Task: estimate the DFT (r2SCAN) result for monoclinic CsSc$_5$S$_8$ (space group C2/m, no. 12) (at 600 K).
Answer: κ-weighted median phonon group velocity for transport along the least conductive direction 1.7 km/s and median lifetime of heat-carrying phonons along the direction of lowest thermal conductivity 7.4 ps